Calculated properties

LaZrRh in P4/nmm by DFT (r2SCAN) => La 5d projected DOS at the Fermi level (states/eV per La atom) 1.13, La 4f projected DOS at the Fermi level (states/eV per La atom) 0.094, Zr 4d projected DOS at the Fermi level (states/eV per Zr atom) 0.90, Rh 4d projected DOS at the Fermi level (states/eV per Rh atom) 0.25
TaCoIrZn in F-43m by DFT (r2SCAN) => Ta 5d projected DOS at the Fermi level (states/eV per Ta atom) 0.42, Co 3d projected DOS at the Fermi level (states/eV per Co atom) 0.28, Ir 5d projected DOS at the Fermi level (states/eV per Ir atom) 0.23, Zn 3d projected DOS at the Fermi level (states/eV per Zn atom) 0.009
C8H7Cl4N2O2 in P21/m by r2SCAN+rVV10 => C 2p projected DOS at the Fermi level (states/eV per C atom) 0.069, H 1s projected DOS at the Fermi level (states/eV per H atom) 0.001, O 2p projected DOS at the Fermi level (states/eV per O atom) 0.18, N 2p projected DOS at the Fermi level (states/eV per N atom) 0.001, Cl 3p projected DOS at the Fermi level (states/eV per Cl atom) 0.024
GaHf3N2 in P63/mmc by DFT (r2SCAN) => Ga 4s projected DOS at the Fermi level (states/eV per Ga atom) 0.011, Ga 4p projected DOS at the Fermi level (states/eV per Ga atom) 0.092, Hf 5d projected DOS at the Fermi level (states/eV per Hf atom) 0.60, N 2p projected DOS at the Fermi level (states/eV per N atom) 0.080